Calculated properties

[HISS] alpha-quartz SiO2 (P3221), interstitial Si, net spin 0 μB at charge +2 and 1 μB at charge +1, in a metastable form at charge +2 (remark: one vibration describes it poorly; such values missed their lab check): S (q = +2, from the q = +1 geometry) = 69, ħω_eff, charge state q = +2, along the +2/+1 configuration coordinate = 34 meV, S (q = +1, from the q = +2 geometry) = 120, ħω_eff, charge state q = +1, along the +2/+1 configuration coordinate = 20 meV, emission FWHM at 0 K for hole capture in charge state +1 = 0.54 eV